Calculated properties

At the r2SCAN level, hexagonal wurtzite Al₀.₇₅Sc₀.₂₅N having Zn on 12.5% of its cation sites and compensating vacancies on 4.17% of its N sites (single-domain, fully relaxed Al₃₀Sc₁₂Zn₆N₄₆ supercell, one special quasi-random structure) (remark: the same calculation in r2SCAN+rVV10 missed its lab check) shows a piezoelectric charge coefficient (d33) of 17.3 pm/V, a piezoelectric charge coefficient (d31) of -6.1 pm/V, a piezoelectric charge coefficient (d15) of -2.5 pm/V and a d33,f (clamped film, along c) of 10.67 pm/V.
At the HSE06-D3(BJ)//r²SCAN+rVV10 level, the reaction O-H* + MoF6 → O-MoF5* + HF at a full inhibitor layer of (dimethylamino)trimethylsilane (bound by SiMe3(NMe2) + H* → SiC3H9* + C2H7N; 2.8 per nm²), less one molecule per cell, on amorphous SiO2 with 4.1 OH per nm² (1.45 nm² cell) (remark: not checked against measurements; one patch of a glass that a learned potential made; the slab has a lower form) shows an energy of the transition state with respect to the separated reactants of 0.70 eV, a ΔE‡ (from the adsorbed state) of 1.15 eV, an energy of the adsorbed products relative to the separated reactants of -0.18 eV and a ΔE_rxn (separated reactants → separated products) of 0.05 eV.
According to HSE06 on r²SCAN geometries, a Zn atom (neighbours O at 1.89 and 1.97 Å; H at 1.58 Å; nearest metal Zn at 3.16 Å; 1.58 Å from the defect) at an O vacancy holding one H (charge 0; as H on metal; the missing O was bonded to 1 Ga and 3 Zn; nearest metals Ga at 1.7 Å, Zn at 2.1 Å, Zn at 2.1 Å, Zn at 2.5 Å and Ga at 3.2 Å) in amorphous oxide of Ga and Zn in the atomic ratio 1:5 (remark: not checked against measurements; a learned potential made the glass; the isotropic part lacks core polarization; this form is never the stable one in HSE06) has an isotropic ⁶⁷Zn hyperfine coupling constant of -7.9 MHz, a smallest-magnitude ⁶⁷Zn A-tensor principal component of -1.6 MHz, a ⁶⁷Zn hyperfine principal value (intermediate in magnitude) of -10.6 MHz and a principal ⁶⁷Zn HFCC (largest in magnitude) of -11.6 MHz.
According to scalar-relativistic LDA, a pair of neutral K and Kr atoms in vacuum (lowest-energy electronic solution found, vs. two non-interacting atoms) (remark: not checked against measurements) has an interatomic potential energy U(r) at r = 0.6 Å of 725.9 eV, an interatomic potential energy U(r) at r = 0.7 Å of 454.6 eV, an interatomic potential energy U(r) at r = 0.8 Å of 300.1 eV, an interatomic potential energy U(r) at r = 0.9 Å of 201.8 eV, an interatomic potential energy U(r) at r = 1 Å of 136.1 eV and an interatomic potential energy U(r) at r = 1.1 Å of 93.43 eV.